First-principles data

When the Sc–S complex (Sc_Hf–S_O) in monoclinic HfO₂ (q = +1, 3-fold coordinated O site, host O–Hf bond lengths 2.04–2.14 Å) is calculated with r²SCAN, the QTAIM charge of a single O atom 1.9 Å away from the defect centre is -1.19 e, the QTAIM charge of a single O atom 2.3 Å away from the defect centre is -1.36 e, the QTAIM charge of a single O atom 2.4 Å away from the defect centre is -1.30 e, the QTAIM charge of a single O atom 2.6 Å away from the defect centre is -1.35 e, the QTAIM charge of a single Hf atom 2.9 Å away from the defect centre is 2.61 e and the QTAIM charge of a single Hf atom 3.0 Å away from the defect centre is 2.56 e.